3C-silicon carbide (F-43m), Cr_Si, neutral, 2 unpaired electrons, 1e20 defects/cm³ by r2SCAN + T-matrix and Boltzmann transport (remark: this method missed its lab check; leaves out scattering by the defect's spin or reorientation) → average phonon-defect scattering rate at 2 THz due to the mass difference only 0.051 ns⁻¹, average phonon-defect scattering rate at 3 THz due to the mass difference only 0.30 ns⁻¹, average phonon-defect scattering rate at 4 THz due to the mass difference only 1.2 ns⁻¹, average phonon-defect scattering rate at 6 THz due to the mass difference only 14 ns⁻¹, average phonon-defect scattering rate at 8 THz due to the mass difference only 79 ns⁻¹, average phonon-defect scattering rate at 12 THz due to the mass difference only 37 ns⁻¹